First-principles data

compound	system	method	remark	silicon 2p3/2 binding energy minus that of silicon bonded to 2 nitrogen and 2 carbon atoms in gaseous SiMe2(NMe2)2 [eV]	initial-state part of the Si 2p3/2 shift (relative to Si bonded to 2 N and 2 C in gaseous SiMe2(NMe2)2) [eV]	final-state (screening) part of the Si 2p3/2 shift (relative to Si bonded to 2 N and 2 C in gaseous SiMe2(NMe2)2) [eV]
SiO2 (amorphous, dried, strained and exposed Si, free OH: 1.4/nm²)	Si atom (bonded to 2 N and 2 C) of intact adsorbed SiMe2(NMe2)2, adsorbate coverage of 0.69 per nm²	r²SCAN ΔSCF on r²SCAN+rVV10 geometries	not checked against measurements; one small patch, and a learned potential made the glass; the surface is metastable, as it has a lower form	1.49	2.21	-0.72